Simulation summary

1. α-cristobalite SiO2(101) slab bearing 4.9 single silanols (≡Si-OH) per square nanometer of surface, band of the antisymmetric N-C stretch of CH3 bonded to N (3 modes per cell) at the reacting site after the step Mg-O-H* + Hf(NMe2)4 → Mg-O-Hf(NMe2)3* + HNMe2 (earlier: MgCp2 binds at O-H and loses Cp as CpH, then H2O replaces the grafted group's Cp with OH, releasing CpH), lateral cell size 1.6 nm²: r2SCAN+rVV10 (remark: such values missed their lab check in r2SCAN+rVV10; the product may have lower forms) harmonic wavenumber of the band's lowest mode 1140 cm-1, harmonic wavenumber of the band's highest mode 1176 cm-1, harmonic wavenumber (as seen by a field normal to the surface) 1176 cm-1, harmonic wavenumber (as seen by a field parallel to the surface) 1156 cm-1